| Formula | System | Theory | Remark | Result |
|---|---|---|---|---|
| clean (0001) surface of β-Si₃N₄ | C atom (bonded to 3 C) of intact adsorbed Ru(EtCp)2, at a coverage of 0.67/nm² | HSE06 ΔSCF on r2SCAN+rVV10 geometries | not checked against measurements; the surface is metastable, as it has a lower form; partly dissociated, with a bond stretched by over 18%; less sure, as electrons probably drifted into a level that the hole pulls down | core-level C 1s binding-energy shift (relative to C bonded to 3 C and Ru in gaseous Ru(EtCp)2) 0.32 eV |
| amorphous In-Ga-Zn oxide (In:Ga:Zn = 2:3:1) | In atom (bonded to 5 O; to 4 O without the defect; 2.80 Å from the defect) at interstitial H (charge -1; as a hydroxyl; nearest metals Ga at 2.3 Å, In at 2.8 Å, In at 2.8 Å, In at 2.9 Å and Ga at 2.9 Å) | LAK on r2SCAN geometries | such values missed their lab check, which had only other elements; a learned potential made the glass; metals trap two of the electrons, and in HSE06 such forms are almost never as stable as charge +1; includes a lasting rearrangement of the glass | C_Q (e²qQ/h) of ¹¹⁵In -299 MHz |